First-principles data

Within r²SCAN, a Cu dopant on a Ta site (CuTa) in A15 Ta₃Au (substitution level 1/24) is found to have a density of states within about 0.4 eV of the Fermi level of 0.921 states/eV per atom.
RbNaCuAs (Ama2) was studied in r²SCAN, where its volume equals 26.8 Å³ per atom.
Within r²SCAN, a (11-20) slab of Ba₂PtPdGa₆ (R-3m) (9.8 Å thick) is found to have a mean distance to the nearest neighbour of 2.667 Å, a distance between the film's outermost nuclei of 9.070 Å and a shortest distance between two atoms of 2.403 Å.
Within HSEsol, a (100) slab of TiTa₂Ge₂ (P4/mbm) (6.7 Å thick) (remark: doubtful: it includes the strain energy of another functional's geometry) is found to have a surface energy of 2.90 J/m².